Simulation summary

According to B2GP-PLYP-D3(BJ)//ωB97X-D3(BJ), the gas-phase dissociative ionization e⁻ + Hf(MeCp) → Hf + MeCp⁺ + 2 e⁻ (remark: not checked against measurements; spin-contaminated; an atom's spin-orbit lowering may be too small; a ground state's spin is unsure) has a thermodynamic energy threshold E_thr at 0 K of 12.15 eV. According to r²SCAN+rVV10, MoCl5 adsorbed on a full inhibitor layer of bis(dimethylamino)dimethylsilane (bound by SiMe2(NMe2)2 → SiC6H17N2* + ½ H2; 2.0 per nm²) on bare Mo(110) (1.54 nm² cell) (remark: the adsorbed precursor is ionized, so this holds only at about one per cell) has a closest approach of the molecule's Mo to any inhibitor H atom of 2.69 Å, a z(Mo, precursor) − z(top heavy atom, undisturbed layer) of 1.2 Å and a q_Bader of the adsorbed molecule of -1.00 e. At the r²SCAN+rVV10 level, Al(100) + 12.6 O/nm² (adsorbed on the bare surface) (cell area 1.27 nm²) (remark: a rebuilt layer, which a real surface needn't reach; this method missed its lab check on level shifts) shows a surface work function of 3.89 eV and a ΔΦ relative to the unmodified surface of -0.53 eV. At the r²SCAN level, the V_{Cu} defect in monoclinic CuAl [C2/m] (unit cell angle β = 125°) (remark: this method missed its lab check on diffusion in compounds) shows an effective formation energy at 300 °C and exact stoichiometry of 0.41 eV. According to one-shot HSE06 on r²SCAN+rVV10 orbitals and geometries, a freestanding Hf0.5Zr0.5O2 membrane with (101) faces and 5 cation layers, derived from the tetragonal P42/nmc polymorph (indexing cell: 3.6 × 3.6 × 5.2 Å, cation order: alternating Hf/Zr planes, NH3 coverage: 1 per 45 Å² cell on each face) (remark: not checked against measurements; it may have no barrier to the lower form; sensitive to the arrangement of H; only metastable) has a shift in bulk-based ionization potential from the bare-slab value (averaged over both surfaces) of -1.44 eV. According to r²SCAN, monoclinic (P21/c) ZrO2 with Ti on 6.25% of the cation sites (clamped to the polar phase's (111) plane at -2% biaxial strain, in its own lowest orientation, one quasi-random Zr30Ti2O64 cell) (remark: not checked against measurements; the monoclinic phase is strongly distorted) has a shortest lattice parameter of the pseudocubic cell of 5.063 Å, an intermediate axis length of the pseudocubic unit cell of 5.168 Å and a maximum pseudocubic lattice parameter of 5.379 Å. At the detailed balance with unit sticking on optB88-vdW//rev-vdW-DF2 level, Ti(CH3)2Cp2 adsorbed on Si-terminated C54-TiSi2(111) (remark: the same calculation in rev-vdW-DF2 missed its lab check on binding energies) shows a log10 of the desorption rate constant in s⁻¹ at 200 °C of 9.3, a log10 of the desorption rate constant in s⁻¹ at 300 °C of 10.7 and a log10 of the desorption rate constant in s⁻¹ at 400 °C of 11.6. According to ωB97M-V//ωB97X-D3(BJ), the gas-phase DEA reaction ZrF4(NH3) + e⁻ → ZrF3(NH3)⁻ + F (remark: not checked against measurements) has a thermodynamic energy threshold E_thr at 0 K of 6.27 eV. According to LDA on PBEsol geometries, randomly placed Mo atoms on Si sites in Mo5Si3 [I4/mcm] (6.2 per 100 lattice sites, or 17% of the Si sites) has a N(EF) of 0.66 states/(eV atom). At the rev-vdW-DF2 level, the elementary step CH2OH* + * → HCHO* + H* on W(110) shows a r(O···H) of the scissile bond in the transition structure of 1.29 Å, an absolute value of the transition-state imaginary frequency, frozen slab of 1370 1/cm, a q_Bader(ads) at the TS of -0.81 e and a ZPE correction to Ea,fwd of -0.19 eV. At the LAK on r²SCAN geometries level, a Ga atom (bonded to 4 O; 2.96 Å from the defect) at interstitial H (charge +1; as a hydroxyl; nearest metals Zn at 2.4 Å, In at 2.5 Å, Zn at 2.6 Å, In at 2.7 Å and Ga at 3.0 Å) in a-InGaZnO (In:Ga:Zn = 4:2:3) (remark: such values missed their lab check; a learned potential made the glass; the sign means little, as η is near 1) shows a ⁷¹Ga quadrupolar coupling constant C_Q of 12.9 MHz. At the B3LYP-D4/C-PCM level, the fifth intermediate in the aqueous cleavage of the Si-N bond of SiH2(NH2)-NHSiH3 (a cluster model of hydrogen-rich nitride or polysilazane) by water (helped by H3PO4) (3 further explicit waters, etchant at 1 mol/L, associative path; at this point: adduct) shows a Si–N distance to the leaving group of 2.029 Å, a length of the new Si-O bond of 1.656 Å and an angle between the newly formed bond and the leaving-group bond of 93 °. According to HSE06 on r²SCAN geometries (VASP), sulfur replacing silicon at the intrinsic stacking fault on the (111) plane in cubic Si (silicon) [Fd-3m] (charge state 0, relative to its bulk site) (remark: not checked against measurements) has a segregation energy in a hexagonally stacked layer 0.4 Å from the fault centre of -0.186 eV and a segregation energy in a hexagonally stacked layer 2.8 Å from the fault centre of 0.051 eV. At the PBEsol level, Cu_Al substitution at the Σ5 (210)[001] STGB in Cu3Au-type Al3Sc (0.89 at/nm² of solute) (remark: not checked against measurements) shows a segregation energy at the most favourable site relative to the corresponding bulk Al3Sc site, negative if bound of -0.60 eV. At the r²SCAN-D4/SMD//B3LYP-D4 level, the aqueous cleavage of the Si-O bond of Si(OH)F2-OSiH3 (a cluster model of SiO2) by HF with HCl (3 further explicit waters, etchant at 1 mol/L, its parts already together, associative path) (remark: this method missed its lab check) shows an effective activation Gibbs energy at 25 °C (maximum rise above the lowest preceding minimum, reactants included) of 42.3 kJ/mol and a log10 of the Eyring rate constant per bond (s⁻¹) at 25 °C and 1 M preassociated etchant of 5.4. According to r²SCAN, the V_Ta–H complex in hexagonal TaB2 (tantalum diboride) [P6/mmm] (hydrogen with 1 B in its first coordination shell) (remark: the real crystal is probably full of vacancies, unlike this ideal one) has a q_Bader(H) of -0.34 e and a QTAIM atomic basin volume of H of 3.9 Å3. According to HSE06 ΔSCF on r²SCAN geometries, an In atom (neighbours O at 2.03, 2.04, 2.10, 2.22 and 2.53 Å; nearest metal Zn at 3.04 Å; 2.27 Å from the defect) at an O vacancy (charge +2; the missing O was bonded to 2 In and 2 Zn; nearest metals Zn at 1.8 Å, In at 2.3 Å, Zn at 2.9 Å, In at 2.9 Å and Zn at 3.2 Å) in a-InGaZnO (In:Ga:Zn = 2:1:2) (remark: not checked against measurements; a learned potential made the glass; without the cell's charged background, about 0.2 eV higher per unit of positive charge) has an In 3d core-level shift (CLS) from the mean In binding energy in the pristine film of 0.20 eV. At the r²SCAN-D4/SMD//B3LYP-D4 level, the aqueous oxidation of the Ge-Ge bond of Ge(SiH3)2(OH)-GeH3 (a cluster model of SiGe) by peracetic acid (3 further explicit waters, etchant at 1 mol/L, one-step oxidation) (remark: this method missed its lab check) shows a Gibbs free energy of the reactant complex relative to the separated reactants at 25 °C of 15.2 kJ/mol, a Gibbs energy of the transition state relative to the separated reactants (3 Ge-O bonds form, Ge-Ge breaks and O-O breaks, 25 °C) of 74.4 kJ/mol and a ΔGPC relative to isolated reactants (T = 25 °C) of -338.5 kJ/mol. At the ωB97M-V without VV10//ωB97X-D3(BJ) level, gaseous BMe2(OH2) (name: aquadimethylboron) (remark: not checked against measurements) shows a rotationally averaged electronic polarisability in the static limit of 10.0 Å3. According to HSE06 ΔSCF on r²SCAN+rVV10 geometries, a surface O atom (bonded to H and 2 Al, and to In of the adsorbate; donating 2 H bonds to O; 0.1 Å above the adsorbate-free surface's top heavy atom) beside intact adsorbed InMe3 on hydroxylated α-Al2O3(0001) surface with 15.3 bridging OH groups per nm² (adsorption density 0.73 nm⁻²) (remark: its lab check passed, but had no case like this) has an O 1s BE (vs. E_vac of the adsorbate-free surface, one-point calibration to experiment) of 535.83 eV and an EB(O 1s) − EB(substrate O 1s) of 1.67 eV. According to r²SCAN on r²SCAN+rVV10 geometries, the reaction Hf-O + NH3 → Hf-NH2 + H-O of one molecule with one Hf-O bond in HfSiO4 in the amorphous state (attack on Hf bonded to 7 O, cleaving one typical 2.16 Å bond to O that links 3 Hf, at 90° and 147° to that bond) (remark: the same calculation in r2SCAN+rVV10 missed its lab check on reaction energies; a learned potential made the glass; other bonds change too; the search is unsure in glasses with a metal; the attacked bond doesn't fully break) has a ΔE_rxn (vs. free molecule + empty glass, negative = favourable) of 0.80 eV. According to HSE06 ΔSCF, a Hf atom (bonded to 6 O at 2.06 to 2.59 Å and 1 Si at 2.68 Å; 1.7 Å from the defect's centre; 1.2 Å into the orthorhombic Hf0.5Zr0.5O2 from the interface) at an O vacancy (charge -2; 0.3 Å into the orthorhombic Hf0.5Zr0.5O2 from the interface) in a stack of layer of (100)-oriented o-Hf0.5Zr0.5O2 with an amorphous SiO2 underlayer (remark: atoms' shifts narrowly missed their lab check; one small model of the interface; the alloy is an ordered stand-in; the frozen core made Hf's shifts 21% too large in test molecules) has a core-level Hf 4f binding-energy shift (relative to the mean line inside the orthorhombic Hf0.5Zr0.5O2 without the defect) of -1.78 eV. At the LAK on r²SCAN geometries level, a Ga atom (neighbours O at 1.83, 1.86, 1.88 and 1.95 Å; nearest metal Ga at 3.00 Å; 1.92 Å from the defect) at an O vacancy (charge +2; the missing O was bonded to 4 Ga; nearest metals Ga at 1.9 Å, Ga at 2.1 Å, Ga at 2.4 Å, Ga at 2.6 Å and Ga at 3.1 Å) in Ga2O3 in the amorphous state (remark: such values missed their lab check; a learned potential made the glass) shows a ⁷¹Ga quadrupolar coupling constant C_Q of -25.3 MHz and an asymmetry ηQ of the quadrupole coupling tensor of 0.68. At the r²SCAN with semicore states level, an O atom (bonded to 2 In and 1 Ga at 1.89 to 2.25 Å) in a-InGaZnO (In:Ga:Zn = 2:2:1) (undefected host, quenched structure no. 6) (remark: such values missed their lab check; a learned potential made the glass) shows a nuclear quadrupole coupling constant C_Q of ¹⁷O of 4.44 MHz. At the RPBE//rev-vdW-DF2 level, CCCC* → CCC* + C* on Ni/Si-terminated NiSi(111) (remark: the saddle has no imaginary mode on a rigid slab; the surface itself rearranges; the barrier may be too low, as DFT didn't follow the whole path; the barrier may be far too high, as the path may not begin at the reactant's lowest pose) shows a forward activation barrier from the adsorbed reactant of 1.77 eV. At the TASK on r²SCAN+rVV10 geometries level, rhenium-doped 2H-MoSe2 (P63/mmc) at a doping level of 3.2×10²⁰ atoms/cm³ (2% Mo-site substitution) (layered bulk, neutral dopants in a periodic supercell, undoped r2SCAN+rVV10 lattice parameters, without SOC) (remark: not checked against measurements; its carriers are neither clearly free nor bound) shows an energy of the conduction valley at 0.25 of the way from K to H relative to the band edge (undoped host) of 0.032 eV, a depth of the valence valley at K below the valence band edge (undoped host) of 0.330 eV and a change on doping in the depth of the valence valley at K below the valence band edge of -0.004 eV. At the PBE0-D3(BJ)//ωB97X-D3(BJ) level, gaseous ZrMe (name: methylzirconium) (remark: not checked against measurements; a ground state's spin is unsure) shows an ionization energy without geometry relaxation of 6.10 eV, an adiabatic ionization potential of 6.08 eV, a vertical electron affinity of 0.65 eV and an AEA of 0.70 eV. According to HSE06, a Si dangling bond (backed by three Si, a centre of the Pb family) near the interface of SiO2 on biaxially strained Si0.75Ge0.25(110) (in-plane lattice constant of Si) (in the Si0.75Ge0.25, 1.0 Å away from interface 1) (remark: one site in one model) has a total spin magnetic moment (q = +1) of 0.00 μ_B, a length of the shortest bond formed by the Si atom, with Si, in the +1 charge state of 2.306 Å and an IAO partial charge on Si (charge state +1) of 0.13 e. At the rev-vdW-DF2 level, CH3C(CH)O adspecies on the Si termination of NiSi2(111) shows a net atoms-in-molecules (AIM) charge of the adsorbate of -1.45 e, a work function change upon adsorption at one adsorbate per 1.15 nm² of -0.33 eV and an ω_max of the adsorbate (harmonic) of 3053 1/cm. At the r²SCAN level, CsCl-type ScAu (at the r2SCAN equilibrium geometry) (remark: the lattice has imaginary phonons at 295 K in one or more functionals) shows a ballistic conductance per unit area across the (001) plane of 0.678 ×10¹⁵ S/m², a ballistic conductance per unit area across the (110) plane of 0.783 ×10¹⁵ S/m² and a ballistic conductance per unit area across the (111) plane of 0.845 ×10¹⁵ S/m². According to ωB97M-V//ωB97X-D3(BJ), the gas-phase ion-pair formation e⁻ + AlH(iPr) → Al(iPr)⁺ + H⁻ + e⁻ (remark: not checked against measurements) has a thermodynamic energy threshold E_thr at 0 K of 8.26 eV. At the a collision-limit estimate on ωB97M-V//PBE0-D3(BJ) level, the gas-phase reaction Ir(MeCp)(C2H4)2 → Ir(MeCp)(C2H4) + C2H4 (remark: not checked against measurements) shows a log10 of the upper-bound first-order rate constant (s⁻¹) in the high-pressure limit at 200 °C of -2.8, a log10 of the upper-bound first-order rate constant (s⁻¹) in the high-pressure limit at 300 °C of 0.9 and a log10 of the upper-bound first-order rate constant (s⁻¹) in the high-pressure limit at 400 °C of 3.6.